First-principles data

Q: What does PBE give for FeBC (10-10) [P63mc] (9.4 Å film) (remark: doubtful: the cells may differ in a second way, such as a distortion that only some of them made, so their differences needn't come from the stated change)?
A: The density of states N(E) averaged over approximately EF ± 0.2 eV is 0.479 states/eV per atom, the spin polarisation of the electronic states near the Fermi level is -44.19 % and the highest spin magnetic moment among all atomic sites is 2.649 μ_B.

Q: What does r2SCAN+rVV10 give for the (110) surface of CoRhAl2 [P4/mmm] (4.2 Å film)?
A: The density of states N(E) averaged over approximately EF ± 0.2 eV is 0.552 states/eV per atom, the spin polarisation of the electronic states near the Fermi level is -16.48 % and the highest spin magnetic moment among all atomic sites is 1.549 μ_B.